Simulation summary

Task: estimate the r2SCAN result for LaIrAl in No. 62.
Answer: mean Bader charge (La) 1.38 e, mean Bader charge (Ir) -2.78 e and mean Bader charge (Al) 1.40 e

Q: What does r2SCAN give for Eu3Au2 in No. 148?
A: The mean Bader charge (Eu) is 1.09 e and the mean Bader charge (Au) is -1.63 e.

Q: What does r2SCAN give for Bi2AuO5 in No. 130?
A: The mean Bader charge (Bi) is 2.08 e, the mean Bader charge (Au) is 1.17 e and the mean Bader charge (O) is -1.06 e.

Task: estimate the r2SCAN+rVV10 result for Sb2Se in No. 35.
Answer: mean Bader charge (Sb) 0.31 e and mean Bader charge (Se) -0.62 e

Q: What does r2SCAN+rVV10 give for gallium(III) selenide in No. 12?
A: The mean Bader charge (Ga) is 1.08 e and the mean Bader charge (Se) is -0.72 e.

Task: estimate the r2SCAN result for La3MoC3 in No. 63.
Answer: mean Bader charge (La) 1.53 e, mean Bader charge (Mo) 0.69 e and mean Bader charge (C) -1.76 e

Task: estimate the r2SCAN+U result for TiV(PO4)2 in No. 1.
Answer: mean Bader charge (Ti) 2.37 e, mean Bader charge (V) 1.78 e, mean Bader charge (P) 3.91 e and mean Bader charge (O) -1.50 e

Q: What does r2SCAN give for La2Y3Ir2 in C2/m?
A: The mean Bader charge (La) is 0.81 e, the mean Bader charge (Y) is 1.17 e and the mean Bader charge (Ir) is -2.56 e.